formula, symmetry, functional, remark, "E_mix (ref. CaNb2Ir2 and CaNb2Pt2, both I4/mmm) [meV/atom]"
CaNb2IrPt, Fmm2, LDA, doubtful: it includes the strain energy of another functional's geometry, 8.983